At the r²SCAN level, antipolar orthorhombic (Pbca) HfO2 (stress-free) (remark: not checked against measurements) shows an energy difference from the polar Pca2_1 phase, E − E(Pca2_1) of -16.0 meV per formula unit. At the CCSD(T)//PBE0-D3(BJ) level, the gas-phase reaction Li(dmap) + H2O → Li(OH) + Hdmap (dmap: 1-dimethylamino-2-propoxo) (remark: not checked against measurements) shows a ΔH(298 K) of reaction of 47.5 kJ/mol. At the r2SCAN on r2SCAN+rVV10 geometries level, a free-standing (101) slab of nonpolar orthorhombic (Pbcn) Hf$_{0.5}$Zr$_{0.5}$O$_{2}$ with 12 cation layers (clean slab, Hf and Zr on alternating planes, indexed to a 4.9 × 5.7 × 5.2 Å bulk cell) (remark: not checked against measurements) shows a γ$_{surf}$ (mean of both faces) of 1.59 J m-2, an E$_{rel}$ (reference: bulk monoclinic P21/c) of 446.6 meV per cation, a ΔE$_{bulk}$ of the parent phase relative to the m-phase (P21/c) of 107.4 meV per cation and an absolute vacuum-level difference between the two surfaces of 0.07 eV. At the r2SCAN+rVV10 level, hexanethiol adsorbed on amorphous SiO2 with 4.1 OH per nm² (1.45 nm² cell) (remark: one patch of a glass that a learned potential made; the slab has a lower form) shows a d$_{min}$(S_molecule–H_surface) of 2.21 Å and a sum of the Bader net atomic charges over the adsorbed molecule of 0.10 e. According to GGA-PBEsol, Al-substituted rutile TiO$_{2}$ (8-f.u. supercell, 2 Al_Ti, 1 oxygen vacancy) (lowest-energy ordering found, (110) film commensurate with its RuO$_{2}$ substrate, monoclinic Cm, ideal rutile axes chosen so that a ≤ b, single domain, mechanically clamped response at 0 K) (remark: the same calculation in r2SCAN+rVV10 missed its lab check; the cell is polar, so this may be a frozen ferroelectric's response; r2SCAN+rVV10 missed a lab check of how strain shifts anatase's soft mode; undoped rutile TiO2 comes out much too soft) has an out-of-plane induced polarization at 1 MV/cm (softer sense) of 2.69 μC/cm2 and an energy stored per unit volume at a through-thickness field of 1 MV/cm of the softer polarity of 1.36 J/cm³. According to PBEsol on HSE06 geometries, Cu on Si's site in diamond cubic Si (space group Fd-3m) (charge 0, spin 1/2, about Cs symmetry, nucleus: Cu with 4 Si at 2.28 to 2.37 Å, part of the defect, 2.37 Å from the atom with the most spin) (remark: not checked against measurements; not the lowest state that a search found; not HSE06's ground state; a mean over unlike nuclei or directions; may be spin-contaminated; sensitive to the k-mesh; rough, as it's sensitive to the k-mesh) has a ⁶³Cu NQCC (eQV_zz/h) of 40.7 MHz. According to ωB97M-V//ωB97X-D3(BJ), the electron-induced breakup of a free Hf(NH$_{3}$) molecule into atomic hafnium, the NH$_{3}$⁺ cation and 2 outgoing electrons (remark: not checked against measurements; an atom's spin-orbit lowering may be too small) has a thermochemical threshold at 0 K of 10.64 eV. At the r²SCAN level, the Σ17 (410)[001] symmetric tilt grain boundary in CsCl-type RuAl (remark: not checked against measurements) shows a work of separation of the perfect crystal along the grain boundary planes of 5.40 J m-2. At the HSE06-D3(BJ)//r2SCAN+rVV10 level, the reaction Hf(NO3)4 → Hf(NO3)3* + NO3* on hydroxylated m-ZrO$_{2}$(-111) surface (4.5 bridging OH/nm²) (1.33 nm² supercell) (remark: not checked against measurements) shows an energy change from isolated reactants to adsorbed products, surface annealed of -3.64 eV. According to PBE0-D3(BJ)//ωB97X-D3(BJ), ZrCl$_{3}$I → ZrCl$_{3}$ + I (gas phase) (remark: not checked against measurements) has a bond dissociation energy D_0 of 3.41 eV. At the DD-PBE0 on HSE06 geometries level, a copper dopant on a silicon site in 4H-SiC (space group P6$_{3}$mc) (4H polytype, charge -1, spin 1, on the hexagonal site of Si, about C3v symmetry, nucleus: Cu with 4 C at 2.00 to 2.03 Å, part of the defect and with the most spin) (remark: transition-metal guests' couplings missed their lab check; not fully relaxed; the orbital term is left out, and may be large) shows a ⁶³Cu anisotropic HFCC T with A∥ = A$_{iso}$ + 2T of -50.4 MHz. According to scalar-relativistic ωB97M-V, an isolated pair of neutral Ne and Sb atoms (lowest electronic state found, relative to the separate atoms) (remark: not checked against measurements) has an energy relative to the separated atoms at R = 1.8 Å of 3.831 eV, an energy relative to the separated atoms at R = 2 Å of 2.406 eV, an energy relative to the separated atoms at R = 2.2 Å of 1.384 eV, an energy relative to the separated atoms at R = 2.4 Å of 0.756 eV, an energy relative to the separated atoms at R = 2.6 Å of 0.405 eV and an energy relative to the separated atoms at R = 2.8 Å of 0.212 eV. According to PBEsol ΔSCF on HSE06 geometries, a Si atom (bonded to 4 O at 1.59 to 1.67 Å; 2.3 Å into the amorphous SiO2 from the interface at the N face (000-1) of Al0.25Ga0.75N) in a stack of SiO$_{2}$/Al$_{0.25}$Ga$_{0.75}$N (polar faces) (remark: atoms' shifts narrowly missed their lab check; one small model of the interface; the frozen core made Si's shifts 12% too large in test molecules) has a Si 2p BE shift (reference: mean peak position inside the amorphous SiO$_{2}$ film) of -0.85 eV, a Si 2p XPS shift (initial-state part, referenced to the average peak position inside the amorphous SiO$_{2}$ film) of -0.51 eV and a ΔBE(Si 2p) from final-state screening (vs. a-SiO$_{2}$ interior average) of -0.34 eV. According to RPBE//rev-vdW-DF2, the step in which adsorbed NH$_{3}$ and adsorbed I react to give adsorbed NH$_{2}$ and adsorbed HI on Ir(111) (remark: not checked against measurements) has a reaction energy with each species adsorbed separately of 2.07 eV. According to r²SCAN, a Ga atom (bonded to 4 O at 1.81 to 1.88 Å) in amorphous In-Ga-Zn oxide (In:Ga:Zn = 2:2:1) (defect-free, quenched sample 2) (remark: such values missed their lab check; a learned potential made the glass) has a ⁷¹Ga C_Q of 11.0 MHz and an EFG tensor asymmetry of 0.63. According to ωB97M-V//ωB97X-D3(BJ), gaseous Zn(MeCp)2 (name: bis(methylcyclopentadienyl)zinc) (remark: not checked against measurements) has a first vertical ionization energy of 7.44 eV, an ionization energy (adiabatic) of 7.11 eV, an AEA with rearrangement upon electron attachment of 0.36 eV and a VDE of the anion after isomerisation of 1.81 eV. According to scalar-relativistic LDA, a pair of neutral Ag and Tl atoms in vacuum (lowest state identified, atoms colliding head-on, vs. initial relative kinetic energy) (remark: not checked against measurements; lacks spin-orbit coupling, which matters here) has a r$_{min}$(E = 1 eV) of 2.017 Å, a r$_{min}$(E = 3 eV) of 1.927 Å, a r$_{min}$(E = 10 eV) of 1.754 Å, a r$_{min}$(E = 30 eV) of 1.540 Å and a r$_{min}$(E = 100 eV) of 1.268 Å. At the HSE06 (relaxed in HSE06) level, nitrogen substituting for oxygen in amorphous InGaZnO$_{4}$ (on O site, pre-defect bond distances to Ga/Zn/Zn = 1.83/1.93/1.96 Å, E$_{C}$ − E$_{F}$ = 0, w.r.t. ½N$_{2}$ and ½O$_{2}$) (remark: a learned potential made the glass; not checked against measurements, and a related check on crystals missed; one site in one model; includes a lasting rearrangement of the glass) shows a formation energy of the defect in the +1 charge state of 5.81 eV. At the a collision-limit estimate on CCSD(T)//PBE0-D3(BJ) level, the gas-phase reaction SiH3I → SiH3 + I (remark: not checked against measurements) shows a common logarithm of an upper bound on the high-pressure-limit rate constant in s⁻¹ at 200 °C of -16.9, a common logarithm of an upper bound on the high-pressure-limit rate constant in s⁻¹ at 300 °C of -11.1 and a common logarithm of an upper bound on the high-pressure-limit rate constant in s⁻¹ at 400 °C of -7.1. At the r²SCAN level, interstitial H near the interface of Al2O3 on As-terminated In0.5Ga0.5As(001) (9.2 Å into the In0.5Ga0.5As from interface 1, the upper As-terminated (001) face of In0.5Ga0.5As against Al2O3, bonded to 1 As + 1 In at charge +1, bonded to 1 Ga at charge -1) (remark: one site in one model; shallow levels aren't counted) shows a thermodynamically stable charge state for all Fermi levels in the In$_{0.5}$Ga$_{0.5}$As gap of 1 e. According to scalar-relativistic MP2, an isolated pair of neutral Ti and Te atoms (lowest electronic state found, relative to the separate atoms) (remark: not checked against measurements) has an energy relative to the separated atoms at R = 0.6 Å of 1062.7 eV, an energy relative to the separated atoms at R = 0.7 Å of 621.8 eV, an energy relative to the separated atoms at R = 0.8 Å of 389.6 eV, an energy relative to the separated atoms at R = 0.9 Å of 256.8 eV, an energy relative to the separated atoms at R = 1 Å of 172.9 eV and an energy relative to the separated atoms at R = 1.1 Å of 116.3 eV. According to DLPNO-CCSD(T)/CBS//B3LYP-D4 plus ωB97M-V/SMD solvation with no outer waters, the conversion of [SiO$_{2}$(OH)$_{2}$]²⁻ and C$_{4}$H$_{6}$O$_{6}$ to [Si(C$_{4}$H$_{3}$O$_{6}$)(OH)$_{3}$]²⁻ and H$_{2}$O in the aqueous phase (ligand, in any protonation state: L-tartrate) (remark: not checked against measurements, and ωB97M-V/SMD's mean absolute error on binding constants is 8.1 log units) has a decadic logarithm of K$_{eq}$ at 25 °C of 30.2. According to LC-ωPBE, a Si dangling bond (backed by three Si, a centre of the Pb family) near the interface of SiO$_{2}$/Si$_{0.75}$Ge$_{0.25}$(110) strained to Si (0.9 Å into the Si0.75Ge0.25 from interface 1, total charge 0, reaction: Si• + H2O → Si-OH + H) (remark: one path at one site in one model; the bonds that change differ from those named; the released atom ends up bonded, not free; not checked against measurements) has an apparent activation energy relative to the separated neutral dangling bond and gas-phase H$_{2}$O of 1.11 eV and a FS energy referenced to the separated reactants, neutral dangling bond and gas-phase H$_{2}$O of 0.09 eV. According to ωB97M-V/SMD//B3LYP-D4, the first transition state in the aqueous cleavage of the Si-C bond of SiF3-CH3 (a cluster model of a low-k organosilicate) by HF2⁻ (2 further explicit waters, etchant at 1 mol/L, associative path; at this point: Si-F forms and H transfer) has a Wiberg bond index (WBI) for the Si-C bond to the departing group of 0.84, an IAO partial charge of the central Si of 2.01 e, an IAO partial charge of the leaving carbon atom of -0.95 e and a WBI of the forming Si–F bond of 0.07.